* thenardite (Na2SO4) (space group Fddd): r2SCAN+D3(BJ)-ATM mean electronic relative permittivity 2.190, long-wavelength refractive index (mean over directions) 1.480 [experiment: refractive index 1.477 (at 589 nm, 293 K)]
* ZrGeSi4N8 (space group Pm): r2SCAN mean electronic relative permittivity 4.784, long-wavelength refractive index (mean over directions) 2.187
* Al2CS (space group P3m1): PBE mean electronic relative permittivity 7.113, long-wavelength refractive index (mean over directions) 2.667, birefringence (extraordinary less ordinary index) 0.184
* BeCd₂Te₃ (space group Imm2, no. 44): PBEsol (remark: doubtful) mean electronic relative permittivity 8.511, long-wavelength refractive index (mean over directions) 2.917
* smithsonite (ZnCO3) (space group R-3c): PBE+U mean electronic relative permittivity 3.386, long-wavelength refractive index (mean over directions) 1.840, birefringence (extraordinary less ordinary index) -0.248 [experiment: refractive index 1.7, size of the birefringence 0.23 (smithsonite, at 589 nm)]
* ScBr2Cl (space group Pm): PBEsol mean electronic relative permittivity 3.664, long-wavelength refractive index (mean over directions) 1.914
* ordered InAl₀.₅Ga₀.₅O₃ (space group R3, no. 146): PBEsol mean electronic relative permittivity 4.441, long-wavelength refractive index (mean over directions) 2.107, birefringence (extraordinary less ordinary index) -0.069
* Cs2PdHgI5Cl (space group Fmm2): PBE (remark: doubtful) mean electronic relative permittivity 5.892, long-wavelength refractive index (mean over directions) 2.427
* zinc blende MgSe: PBEsol mean electronic relative permittivity 4.783, long-wavelength refractive index (mean over directions) 2.187, birefringence (extraordinary less ordinary index) 0.000 [experiment: MgSe (halite type, Fm-3m): refractive index 2.48 (at 589 nm); MgSe (rock-salt, Fm-3m): electronic permittivity 5.95]
* ferroelectric LiNbO₃: PBE+D3(BJ) mean electronic relative permittivity 5.401, long-wavelength refractive index (mean over directions) 2.324, birefringence (extraordinary less ordinary index) -0.036 [experiment: electronic permittivity 4.5 (single crystal, at 1060 nm, square of refractive index at 1.06 um), refractive index 2.3 (at 515 nm), size of the birefringence 0.09 (single crystal, at 589 nm)]
* B1 SrTe: PBEsol mean electronic relative permittivity 6.264, long-wavelength refractive index (mean over directions) 2.503, birefringence (extraordinary less ordinary index) 0.000 [experiment: refractive index 2.46 (at 535 nm)]
* B₂NP (space group P3m1, no. 156): PBE (remark: doubtful) mean electronic relative permittivity 8.090, long-wavelength refractive index (mean over directions) 2.844
* ordered K₀.₅Na₀.₅Ta₀.₅Nb₀.₅O₃ (space group F4̄3m, no. 216): PBE mean electronic relative permittivity 5.815, long-wavelength refractive index (mean over directions) 2.411, birefringence (extraordinary less ordinary index) 0.000
* ordered Sn₀.₂₅Si₀.₂₅Ge₀.₅O₂ (space group P2, no. 3): PBEsol mean electronic relative permittivity 4.361, long-wavelength refractive index (mean over directions) 2.088
* Cs₂H₄AsPO₈ (space group Pm, no. 6): r2SCAN+D3(BJ) mean electronic relative permittivity 2.412, long-wavelength refractive index (mean over directions) 1.553
* Li₂H₄O₂BrCl (space group P2₁/m, no. 11): PBEsol mean electronic relative permittivity 2.903, long-wavelength refractive index (mean over directions) 1.704